Simulation summary

Crystal  Case  Theory  Remark  Initial-state O 1s core-level shift (CLS) from the mean O binding energy in the defect-free film [eV]  Initial-state ΔBE(O 1s) vs. the same atom without the defect [eV]
amorphous InGaO_x (In/Ga = 2/1)  O atom (bonded to 1 In and 2 Ga; 2.75 Å from the defect) at an O vacancy (charge 0; the missing O was bonded to 1 In and 2 Ga; nearest metals In at 1.5 Å, Ga at 1.9 Å, In at 3.2 Å, Ga at 3.2 Å and Ga at 3.4 Å)  r²SCAN  not checked against measurements; a learned potential made the glass; includes a lasting rearrangement of the glass; with the core hole its sign may differ  -0.42  0.23
amorphous GaZnO_x (Ga/Zn = 1/1)  O atom (bonded to 3 Ga and 1 Zn; 3.53 Å from the defect) at an O vacancy (charge +2; the missing O was bonded to 1 Ga and 3 Zn; nearest metals Ga at 2.1 Å, Zn at 2.2 Å, Zn at 2.3 Å, Zn at 2.4 Å and Zn at 3.7 Å)  r²SCAN  not checked against measurements; a learned potential made the glass; without the cell's charged background, about 0.2 eV higher per unit of positive charge; with the core hole its sign may differ  0.07  0.23
amorphous In-Ga oxide (In:Ga = 1:5)  O atom (bonded to 3 Ga; 2.77 Å from the defect) at an O vacancy holding two H (charge +2; as one H on metal and a hydroxyl; the missing O was bonded to 1 In and 2 Ga; nearest metals Ga at 1.8 Å, Ga at 1.9 Å, In at 2.5 Å, Ga at 3.2 Å and Ga at 3.6 Å)  r²SCAN  not checked against measurements; a learned potential made the glass; without the cell's charged background, about 0.2 eV higher per unit of positive charge; with the core hole its sign may differ  -0.40  0.22
amorphous GaZnO_x (Ga/Zn = 1/5)  O atom (bonded to 1 Ga and 3 Zn; 3.15 Å from the defect) at an O vacancy holding one H (charge +1; as H on metal; the missing O was bonded to 4 Zn; nearest metals Zn at 1.9 Å, Zn at 2.0 Å, Zn at 2.0 Å, Zn at 2.4 Å and Zn at 3.1 Å)  r²SCAN  not checked against measurements; a learned potential made the glass; without the cell's charged background, about 0.2 eV higher per unit of positive charge; with the core hole its sign may differ  0.11  -0.11
amorphous GaZnO_x (Ga/Zn = 5/1)  O atom (bonded to 2 Ga and 2 Zn; 2.82 Å from the defect) at interstitial H (charge -1; as a hydroxyl; nearest metals Ga at 2.4 Å, Zn at 2.5 Å, Zn at 2.5 Å, Ga at 2.6 Å and Ga at 2.7 Å)  r²SCAN  not checked against measurements; a learned potential made the glass; metals trap two of the electrons; includes a lasting rearrangement of the glass; without the cell's charged background, about 0.2 eV higher per unit of positive charge; with the core hole its sign may differ  0.23  -0.01
amorphous In-Ga-Zn-O (In:Ga:Zn = 1:4:1)  O atom (bonded to 3 Ga and 1 Zn; 3.29 Å from the defect) at interstitial H (charge +1; as a hydroxyl; nearest metals Zn at 2.5 Å, Ga at 2.6 Å, In at 2.6 Å, Ga at 2.8 Å and Ga at 2.8 Å)  r²SCAN  not checked against measurements; a learned potential made the glass; includes a lasting rearrangement of the glass; without the cell's charged background, about 0.2 eV higher per unit of positive charge; with the core hole its sign may differ  -0.06  -0.45
amorphous In-Ga-Zn-O (In:Ga:Zn = 5:1:6)  O atom (bonded to 1 Ga and 3 Zn; 3.80 Å from the defect) at an O vacancy (charge +2; the missing O was bonded to 2 In and 2 Zn; nearest metals Zn at 2.1 Å, In at 2.2 Å, In at 2.3 Å, Zn at 2.4 Å and Zn at 3.2 Å)  r²SCAN  not checked against measurements; a learned potential made the glass; without the cell's charged background, about 0.2 eV higher per unit of positive charge; with the core hole its sign may differ  0.62  0.08
amorphous InGaZnO4 cooled from the melt at 270 K/ps  O atom (bonded to 3 In and 1 Ga; 2.91 Å from the defect) at an O vacancy with one H 4.0 Å away (charge -1; as H on metal; the missing O was bonded to 2 In and 1 Ga; the metals nearest to the vacant site are Zn at 1.7 Å, In at 2.0 Å, In at 2.5 Å, Zn at 3.0 Å and Ga at 3.5 Å)  r²SCAN  not checked against measurements; a learned potential made the glass; it may ionize in a larger cell; metals trap two of the electrons, and in HSE06 such forms are almost never as stable as charge +1; without the cell's charged background, about 0.2 eV higher per unit of positive charge; with the core hole its sign may differ  0.36  -0.26